First-principles data

Q: What does r2SCAN+rVV10 on r2SCAN geometries give for an extra Sb atom in hydrogenated amorphous silicon, with 10% H (Fermi level at mid-gap) (remark: not checked against measurements; a learned potential made the glass; no lower charge was tried; the cell was lower at charge 0, which isn't counted)?
A: The energetically favoured charge state is -1 e.